| Crystal | Space group | Theory | Result | experiment |
|---|---|---|---|---|
| Ba2S3 | Immm, orthorhombic | GGA-PBE | D_calc 3.95 g/cm^3; decomposition energy ΔEd (compound minus competing phases) 153 meV/atom; cohesive energy 4.16 eV/atom | Ba2S3 (I41md): density = 4.13 g/cm³ (single crystal, X-ray density, X-ray diffraction) |
| (S2F3)(AsF6) | P1, triclinic | r2SCAN+D4 | V/N 14.5 Å³ per atom | - |